- formation of adsorbed atomic Al and adsorbed N(CH3)2 from Al(N(CH3)2)* on W(110): harmonic transition-state theory on r2SCAN+rVV10//rev-vdW-DF2 (remark: the same calculation in rev-vdW-DF2 missed its lab check on barriers) log10(k_f/s⁻¹) at 200 °C 6.5, log10(k_f/s⁻¹) at 300 °C 7.6, log10(k_f/s⁻¹) at 400 °C 8.4, log10 of the reverse reaction rate per site in s⁻¹ at unit coverages and 300 °C 6.1
- Si2H6 on (010)-oriented ScSi with a mixed Sc/Si terminating layer (crystal axes chosen so that c < a < b): RPBE//rev-vdW-DF2 (remark: the same calculation in rev-vdW-DF2 missed its lab check) E_ads (negative if bound) -0.96 eV, energy of formation from SiH4(g) and H2(g) -0.84 eV
- MoBr3 adsorbed on Si-terminated Mo3Si(110): detailed balance with unit sticking on rev-vdW-DF2 (remark: this method missed its lab check on binding energies) log10 of the desorption rate constant in s⁻¹ at 200 °C -30.0, log10 of the desorption rate constant in s⁻¹ at 300 °C -21.6, log10 of the desorption rate constant in s⁻¹ at 400 °C -15.7
- C/CoSi2(111) adlayer system with atomic C on the Si termination, cell cross-section 1.12 nm^2: rev-vdW-DF2 (remark: not checked against measurements; the surface itself rearranges; at best metastable in rev-vdW-DF2; may be far too high, as forms that rebuild the surface were set aside) average formation energy per adsorbate at a coverage of 11.7 nm⁻², relative to gas-phase CH4 and H2 2.49 eV
- wurtzite GaN with Sc on 29.2% of the cation sites, stress-free, one quasi-random Ga34Sc14N48 cell, lowest unconstrained path found for polarization reversal in 48 formula units: DFT (PBEsol) (remark: not checked against measurements) ΔE_sw (switching barrier) 81.6 meV per formula unit
- (0001) face of alpha-quartz SiO2 bearing 9.7 geminal silanols per square nanometer, etch step (*O)2SiF2 + H2(g) → (*O)SiHF2 + *OH (H2 breaking the Si-O back bond), supercell cross-section 1.44 nm²: r2SCAN+rVV10 Si-H distance at the transition state (a bond that the reaction forms) 1.66 Å, O-H distance at the transition state (a bond that the reaction forms) 1.26 Å, TS bond distance of the H–H bond cleaved in the reaction 1.00 Å, silicon–oxygen separation in the transition state for the bond that breaks 1.82 Å, lower bound for the imaginary wavenumber at the transition state 1205 cm^-1
- Ti at the Σ3 (112)[1-10] symmetric tilt grain boundary in fcc Al, one solute atom per 0.78 nm²: DFT (PBEsol) (remark: only its sign in r2SCAN was checked against measurements; may depend on the cell's size) solute-induced change in the work of separation per solute atom in the Rice-Wang model, lowest-energy site on either fracture surface (negative = embrittling) 0.37 eV
- a-InGaZnO4, O atom (bonded to 2 Ga and 1 Zn; 3.01 Å from the defect) at an O vacancy (charge 0; the missing O was bonded to 2 Ga and 1 Zn; nearest metals Ga at 1.6 Å, Ga at 1.6 Å, Zn at 2.0 Å, Zn at 3.8 Å and In at 3.8 Å): LAK on r2SCAN geometries (remark: such values missed their lab check; a learned potential made the glass) nuclear quadrupole coupling constant C_Q of ¹⁷O 3.87 MHz